Calculated properties

Compound & Symmetry & System & Theory & Remark & Result & experimental value \\
\hline
Mn2WB4 (010) surface & Immm, #71 & film thickness 6.2 Å & PET-OMat-S (machine-learned potential) & - & surface energy γ 3.0 J m⁻² & - \\
rock-salt sodium iodide (001) surface & - & film thickness 12.8 Å & GGA-PBEsol & - & electron affinity 2.3 eV & NaI (Fm-3m): electron affinity = 1.5 eV \\
CuCoV (010) surface & Imm2, #44 & film thickness 7.0 Å & r2SCAN+rVV10 & - & surface energy γ 3.3 J m⁻² & - \\
Nb2YLaO8 & C2, #5 & - & SevenNet-0 (machine-learned potential) & - & ΔHf -3.1 eV/atom & - \\
Nb3B2 & P4/mbm, #127 & - & GGA-PBEsol & - & ΔHf -0.7 eV/atom & - \\
HfSn3S8 & P1 & neutral Sn vacancy (site 2 of 3), 24-atom cell & PBE+D3(BJ) & doubtful & cell spin magnetic moment 0.103 μ_B; maximum local spin moment 0.022 μ_B & - \\
Al4TeSe2S & P3m1 & neutral Se vacancy (site 1 of 2), 32-atom cell & HSE & - & calculated maximum gap around the Fermi energy 0.721 eV; calculated occupied-unoccupied gap 0.721 eV & - \\
BiSbSeTe2 & R3m, #160 & atomically thin sheet, 3-layer stack & LDA & - & cleaving energy 0.3 J m⁻² & - \\
PtRu3O8 & Cmmm, #65 & N_O (site 2 of 3), x_N = 12.5% & GGA-PBEsol & - & length of lattice vector a 6.352 Å; unit cell dimension b 6.369 Å; c 6.203 Å; average distance from the dopant site to its 3 nearest neighbors 1.907 Å; relative change in volume per atom 0.263 % & - \\
Ti3HfN2 & Amm2, #38 & - & GGA-PBEsol & - & length of lattice vector a 3.065 Å; unit cell dimension b 6.950 Å; c 7.210 Å; crystallographic density Dx 7.570 g/cm3; average nearest-neighbour interatomic distance 2.089 Å; shortest interatomic distance 2.069 Å & - \\
BiSnSbTe4 & R3m, #160 & atomically thin sheet, 1L nanosheet & PBE0 & - & calculated bandgap 1.5 eV & - \\
VTiO4 (100) surface & P-42_1m, #113 & film thickness 9.1 Å & vdW-DF-cx & - & total magnetic moment per atom 0.2 μ_B/atom & - \\
Sb2Ge3O9 & P6_3/m, #176 & atomically thin sheet, 1L nanosheet & PBEsol+D3(BJ) & - & ionisation energy 6.4 eV & - \\
GaInNAs & R3m, #160 & neutral V_N, cell size N_atoms = 28 & RPBE & doubtful & D(E) averaged from about 0.4 eV below to about 0.4 eV above EF 0.186 states/eV per atom & - \\
InMn2LiTe4 & I-42m, #121 & neutral V_Mn, cell size N_atoms = 32 & HSEsol & doubtful: the step to a band edge, which was taken from another method's bands, may not hold here & calculated occupied-unoccupied gap 0.156 eV & - \\
trigonal tellurium (0001) surface & P3_121, #152 & film thickness 11.9 Å & revPBE & doubtful: it includes the strain energy of another functional's geometry & surface energy γ 0.2 J m⁻² & - \\